{"formula": "cubic AgAlLaY", "sg": "F-43m", "xc": "HISS", "bulk modulus B0 [GPa]": 60}